At the PBEsol level, the Al2Cu3 (001) surface (C2/m, no. 12) (8.6 Å thick film) (remark: doubtful: it includes the strain energy of another functional's geometry) shows a surface energy of 1.9 J m-2.